With r²SCAN, we obtain for monoclinic Ba2PdCu2 [#12] a wavelength (dip in reflectance) of 480 nm and a reflectance (dip in reflectance) of 41 %.
Calculations on Ni12Ga3Sn [P4/mmm] with r2SCAN+SOC yield a magnetic anisotropy constant of -0.077 MJ/m³, a magnetic anisotropy energy of -0.0080 meV per magnetic atom and a spin magnetisation of 0.20 T.